Simulation summary

Calculations on a single Re atom adsorbed on Mo(110) with DFT (PBEsol) (remark: the same calculation in r2SCAN+rVV10 missed its lab check on metal adatoms) yield an energy change on adsorbing an isolated atom on the surface (negative if bound) of -7.275 eV.
With rev-vdW-DF2, we obtain for one oxygen atom adsorbed on the bare (001) face of β-phase Mo2N (remark: not checked against measurements) an energy change on adsorbing an isolated atom on the surface (negative if bound) of -6.313 eV.
With DFT (PBEsol), we obtain for an adsorbed Co monomer on a pseudomorphic Ag double layer on Pt(111) (remark: the same calculation in r2SCAN+rVV10 missed its lab check on metal adatoms; the added element's arrangement is assumed) an energy change on adsorbing an isolated atom on the surface (negative if bound) of -2.830 eV.
Calculations on an isolated Hf atom on TiN(111) capped with a complete layer of O on the lattice sites of the next N layer with rev-vdW-DF2 (remark: the same calculation in r2SCAN+rVV10 missed its lab check on metal adatoms; an idealized termination) yield an energy change on adsorbing an isolated atom on the surface (negative if bound) of -6.564 eV.
With r²SCAN+rVV10, we obtain for a lone W adatom on the Au-alloyed Ta(110) surface, with Au in 25% of top-layer sites (remark: this method missed its lab check on metal adatoms; the added element's arrangement is assumed) an energy change on adsorbing an isolated atom on the surface (negative if bound) of -6.165 eV.
With RPBE, we obtain for a single Fe adatom on Re(0001) (remark: the same calculation in r2SCAN+rVV10 missed its lab check on metal adatoms) an energy change on adsorbing an isolated atom on the surface (negative if bound) of -3.661 eV.
Calculations on a single Si adatom on Si(100)-(2×1), with one H on each dimer atom with r²SCAN+rVV10 (remark: not checked against measurements; the adatom is metastable, as it's lower once it enters or rearranges the surface; it has partly or wholly broken a bond of the surface) yield an energy change on adsorbing an isolated atom on the surface (negative if bound) of -2.844 eV.
Calculations on a lone Mn ad-atom directly on InP(110), with no layer in between with HSE06+D3(BJ)//r²SCAN+rVV10 (remark: the same calculation in r2SCAN+rVV10 missed its lab check on metal adatoms; the adatom is metastable, as it's lower once it enters or rearranges the surface) yield an energy change on adsorbing an isolated atom on the surface (negative if bound) of -2.215 eV.
Calculations on a lone Au adatom on biaxially stretched single-layer WSe2 (1.5% tensile strain) with DFT (PBEsol) (remark: the same calculation in r2SCAN+rVV10 missed its lab check on metal adatoms) yield an energy change on adsorbing an isolated atom on the surface (negative if bound) of -1.025 eV.
With r²SCAN+rVV10, we obtain for a single Sb atom adsorbed on Zn(0001) (remark: not checked against measurements) an energy change on adsorbing an isolated atom on the surface (negative if bound) of -2.314 eV.
With RPBE, we obtain for a single B adatom on Au(100) (remark: not checked against measurements) an energy change on adsorbing an isolated atom on the surface (negative if bound) of -5.043 eV.
With r²SCAN+rVV10, we obtain for isolated Ni(ads) on biaxially strained Cu(111) (ε = −1.5%, compressive) (remark: this method missed its lab check on metal adatoms; functionals disagree on its spin) an energy change on adsorbing an isolated atom on the surface (negative if bound) of -3.125 eV.
With RPBE, we obtain for a lone Co atom adsorbed on Al(111) with both in-plane lattice constants expanded by 1.5% (remark: the same calculation in r2SCAN+rVV10 missed its lab check on metal adatoms; the adatom is metastable, as it's lower once it enters or rearranges the surface; functionals disagree on its spin) an energy change on adsorbing an isolated atom on the surface (negative if bound) of -3.373 eV.
Calculations on a single H adatom on 1L h-BN with r²SCAN+rVV10 (remark: not checked against measurements) yield an energy change on adsorbing an isolated atom on the surface (negative if bound) of -0.070 eV.
Calculations on a single Nb adatom on monolayer 1T-SnS2 with DFT (PBEsol) (remark: the same calculation in r2SCAN+rVV10 missed its lab check on metal adatoms) yield an energy change on adsorbing an isolated atom on the surface (negative if bound) of -6.857 eV.
With r²SCAN+rVV10, we obtain for a single Sn atom adsorbed on Nb(110) (remark: this method missed its lab check on metal adatoms) an energy change on adsorbing an isolated atom on the surface (negative if bound) of -4.212 eV.